Simulation summary

Within LDA, Ge₃Ta₅C₅Sn₃ in #156 (remark: doubtful: it includes the strain energy of another functional's geometry) is found to have a formation enthalpy of 0.51 eV/atom.

Within PBE, TaNbV in #74 (-1.5% biaxial strain in the (001) plane) is found to have a largest V–ligand distance in the first coordination shell of 2.616 Å and an εzz (z normal to the (001) plane) of 1.669 %.

Pb₂CuO₂Cl₂ in #139 (on the lattice of Ca2CuO2Cl2) was studied in TPSS, where its density of states N(E) averaged over approximately EF ± 0.2 eV equals 0.131 states/eV per atom.

Within revTPSS, LaLuAl₂O₆ in #44 is found to have a formation enthalpy of -3.37 eV/atom.

GeBiSbTe4 in P2 (-2.4% biaxial strain in the (001) plane) was studied in LDA, where its volume equals 31.1 Å^3/atom.

Within PBEsol, Ba3ZrTi2O9 in P4mm is found to have an electron effective mass of 0.63 m0.

Within r2SCAN, Mo₃WS₈ in #44 is found to have a hole conductivity effective mass (directional harmonic mean) of 0.665 m0.

WMoSe₂Te₂ in #187 (-2.25% biaxial strain in the (0001) plane, other dimensions held) was studied in PBE+D3(BJ), where its E_strained − E_unstrained equals 14.91 meV/atom and its ⟨σ∥⟩ (tension positive) equals -5.003 GPa.

TiHf₂Si₆ in #21 was studied in PET-OMat-S (machine-learned potential), where its formation enthalpy equals -0.45 eV/atom.

Within SevenNet-l3i5 (machine-learned potential), PtCoSi₄ in #166 is found to have an incompressibility of 153 GPa.

Within EAM (force field), TiTaW₂Co₁₂ in #38 (+1.5% biaxial strain in the (001) plane) is found to have an E_strained − E_unstrained of 5.377 meV/atom and a ⟨σ∥⟩ (tension positive) of 4.581 GPa.

TiVO₄ in #119 (-2% biaxial strain in the (110) plane) was studied in SevenNet-l3i5 (machine-learned potential), where its volume equals 11.4 Å^3/atom.

Co₂OS in #166 (spins alternating (0001) planes) was studied in LDA (remark: doubtful), where its density of states N(E) averaged over approximately EF ± 0.4 eV equals 1.185 states/eV per atom.

As measured, CdS (P63mc) has a band gap of 2.42 eV (wurtzite, at Γ). wurtzite cadmium sulfide was studied in LDA, where its calculated direct band gap equals 0.838 eV.

Within PBE+U, La₅NiSb₃O₁₆ in #2 is found to have a unit cell dimension a of 5.656 Å, a b of 5.671 Å and a c lattice constant of 10.92 Å.

A free-standing 2D crystal of tin disulfide was studied in PBEsol, where its ionization potential equals 6.81 eV.